CuTiTaO5 (C2/m) by DFT-r2SCAN => formation energy -2.66 eV per atom
Hf2In2N (P-3m1) by r²SCAN+rVV10 => formation energy -0.85 eV per atom
MoO(PO4) (P4/n) by DFT-r2SCAN => formation energy -2.23 eV per atom
RbUN2F (P4/mmm) by DFT-r2SCAN => formation energy -1.83 eV per atom
BaRu2Si (Cmcm) by r²SCAN+rVV10 => formation energy -0.17 eV per atom
Ni14IrZn5N4 (P4/m) by DFT-r2SCAN => formation energy -0.15 eV per atom
Ta2Fe3Si (P6_3/mmc) by DFT-r2SCAN => formation energy -0.37 eV per atom
SrScRh3Sn2 (P4/nmm) by r²SCAN+rVV10 => formation energy -0.86 eV per atom
CaZn3Al2 (P6/mmm) by DFT-r2SCAN => formation energy -0.22 eV per atom
LiHgGaS3 (Cc) by DFT-HSE06 => formation energy -0.84 eV per atom
V2W3O14 (R-3m) by r²SCAN+rVV10 => formation energy -2.29 eV per atom
Cd2SiS4 (Pnma) by r²SCAN+rVV10 => formation energy -0.78 eV per atom
AcMg3Sb3 (R-3) by r²SCAN+rVV10 => formation energy -0.79 eV per atom
Cs2Cu2ThS4 (Pnnm) by DFT-HSE06 => formation energy -1.36 eV per atom
Ag11GaMoAs3Se16 (Pm) by r²SCAN+rVV10 => formation energy -0.14 eV per atom
Sm4IrTl (F-43m) by DFT-r2SCAN => formation energy -0.58 eV per atom
LaLuTiO5 (Pnma) by DFT-HSE06 => formation energy -3.52 eV per atom
MgAl2N2 (P6_3/mmc) by DFT-r2SCAN => formation energy -1.13 eV per atom
KLa12Sn2VO24 (R3) by DFT-r2SCAN => formation energy -3.23 eV per atom
RbLi2Bi2SbTe3Se3 (P3m1), spin polarization neglected by r²SCAN+rVV10 => formation energy -0.70 eV per atom
RbZnAlF6 (Imma) by r²SCAN+rVV10 => formation energy -3.36 eV per atom
LuCdAsSe (P3m1) by r²SCAN+rVV10 => formation energy -1.19 eV per atom
Fe3Ni3In2N2 (R-3m) by DFT-r2SCAN => formation energy -0.08 eV per atom
Hf6TlB8Bi3 (P-6m2) by r²SCAN+rVV10 => formation energy -0.71 eV per atom